Calculated properties

r²SCAN+rVV10 gives Ga₂TeSe₄ (space group I4/m, No. 87) a computed E_gap of 1.73 eV.
DFT (r2SCAN) predicts that LiSr3SbO6 (space group R-3c) has a computed E_gap of 4.06 eV.
r²SCAN+rVV10 predicts that Sr₃LaP₃ (strontium lanthanum phosphide) (space group P2₁3, No. 198) has a computed E_gap of 1.50 eV.
DFT (r2SCAN) predicts that Tm₂Cr₂C₃ (thulium chromium carbide) (space group C2/m, No. 12) (remark: 4f levels left out) has a computed E_gap of 0.00 eV.
r²SCAN+rVV10 predicts that AgCuAl2Te4 (space group I-42m) has a computed E_gap of 1.03 eV.
DFT (r2SCAN) gives MgCd3O4 (space group Cmmm) a computed E_gap of 0.51 eV.
DFT (r2SCAN) predicts that double perovskite LiPr₂OsO₆ (remark: 4f levels left out) has a computed E_gap of 1.20 eV.
r²SCAN+U+rVV10 gives fresnoite-type (NH₄)₂V₃O₈ a computed E_gap of 1.65 eV.